Q: What does SevenNet-0 (machine-learned potential) give for FeCoB₂ (space group No. 38)?
A: The shear modulus (VRH average) is 92.98 GPa, the Young's modulus (Voigt–Reuss–Hill average) is 250.8 GPa, the isotropic Poisson ratio (VRH) is 0.348, the longitudinal sound velocity vl (polycrystalline) is 7.447 km/s, the polycrystalline shear wave velocity is 3.592 km/s and the elastic Debye temperature θD is 604.7 K.

Q: What does LDA give for a neutral As vacancy (next to 1 As and 4 Br) in a sheet of As₄P₃Br₃ (30-site supercell, all Δμ = 0 relative to the elemental phases) (remark: doubtful: it includes the strain energy of another functional's geometry)?
A: The energy of formation is 1.29 eV.

Task: estimate the PBEsol result for BaCO₃ (space group No. 12).
Answer: formation energy -2.33 eV per atom
Experiment gives BaCO3 (witherite, Pnma) a formation enthalpy of -2.5212 eV/atom (298 K).

Q: What does HSE03 give for a substitutional Zn impurity at the Sc site in a sheet of BiScSTe₂ (25% Zn doping) (remark: doubtful)?
A: The cell spin magnetic moment is 0.000 μ_B and the largest on-site spin moment is 0.000 μ_B.

Q: What does optB88-vdW give for ordered Al₀.₅In₀.₅N (space group No. 115)?
A: The mean atomic volume is 13.3 Å³ per atom.

Task: estimate the r2SCAN+D3(BJ) result for the (110) surface plane of Li₂GaPTe (space group No. 123) (d_slab = 5.0 Å) (remark: doubtful: it includes the strain energy of another functional's geometry).
Answer: surface formation energy 0.44 J m-2

Q: What does PBEsol give for Sn substituting for Mg in Mg2Ag (space group I4/mmm) (1 in 18) (remark: doubtful)?
A: The DOS within ~0.4 eV of EF is 0.278 states/eV per atom.

Q: What does PBEsol give for the (112̄0) surface plane of VNbC₂ (space group No. 187) (d_slab = 9.1 Å)?
A: The average nearest-neighbor distance is 1.973 Å, the z_max − z_min of the slab's atomic positions is 7.598 Å and the shortest interatomic contact is 1.493 Å.

Q: What does PBEsol give for a sheet of GeSb2Se4 (remark: doubtful)?
A: The WF is 5.63 eV.

Task: estimate the MACE-MPA-0 (machine-learned potential) result for SiC₂O₆ (space group No. 21).
Answer: formation energy -1.50 eV per atom

Task: estimate the PBE+D3(BJ) result for a freestanding sheet of trigonal SbI₃ (2-layer slab).
Answer: electron effective mass 0.35 m_0

Task: estimate the MACE-MPA-0 (machine-learned potential) result for ScInAlGaO₆ (space group No. 146).
Answer: elastic Debye temperature θD 582.0 K

Q: What does LDA (VWN) give for the (010) surface plane of ordered NiGe₀.₅Si₀.₅ (space group No. 11) (d_slab = 10.1 Å)?
A: The DOS within ~0.2 eV of EF is 0.366 states/eV per atom.

Task: estimate the PBEsol result for the (001) surface plane of scheelite ZrGeO₄ (d_slab = 5.3 Å).
Answer: calculated band gap Eg 3.72 eV

Task: estimate the LDA result for a neutral Mg vacancy in MgCd2PAs (space group P3m1) (30-atom cell, from the pure elements) (remark: doubtful: it includes the strain energy of another functional's geometry).
Answer: energy of formation 2.12 eV

Task: estimate the PBE result for rock-salt LiBr (space group Fm-3m).
Answer: length of lattice vector a 5.513 Å
As measured, LiBr (Fm-3m) has a = 5.5 Å (rock-salt, powder X-ray diffraction).

Task: estimate the PBE+D3(BJ) result for neutral interstitial O in ordered W₀.₅Mo₀.₅S₂ (space group No. 160) (cell size N_atoms = 24).
Answer: maximum change in position of a host atom 0.456 Å

Q: What does MACE-MPA-0+D3(BJ) (machine-learned potential) give for cubic SrSnO₃?
A: The incompressibility is 148 GPa.

Q: What does PET-MAD-S 1.6 (machine-learned potential) give for neutral As on the Pt site in BaPtAs (space group No. 198) (24-site supercell, all Δμ = 0 relative to the elemental phases)?
A: The energy of formation is 1.01 eV.

Q: What does RPBE give for the (100) surface plane of Mn₂RuGe (space group No. 40) (d_slab = 4.1 Å)?
A: The net magnetization is 1.45 μB per atom.

Task: estimate the PBEsol result for SnO2 (space group P3221).
Answer: length of lattice vector a 5.234 Å, c 6.248 Å, density ρ 5.065 g/cc, average nearest-neighbor distance 1.951 Å and shortest interatomic contact 1.951 Å
Measurements on SnO2 (cassiterite, P42/mnm) find a density of 7.02 g/cm³ (mean value for mineral).

Task: estimate the revTPSS result for a substitutional W impurity at the Cr site in orthorhombic CrB (1 in every 12 substituted) (remark: doubtful: it includes the strain energy of another functional's geometry).
Answer: ΔE_sub 0.49 eV

Task: estimate the optB88-vdW result for ordered TiCl₁.₅I₁.₅ (space group No. 6).
Answer: formation energy -1.66 eV per atom

Q: What does PET-OMat-S (machine-learned potential) give for CaSb₂ (space group No. 11)?
A: The mean atomic volume is 29.1 Å³ per atom.